First-principles data

Task: estimate the LDA result for a Ga atom occupying a Si lattice site (Ga_Si) in cubic Si₄GeC₃ (P4̄3m) (12.5% Ga substitution).
Answer: average DOS within approximately ±0.4 eV of the Fermi level 0.200 states/eV per atom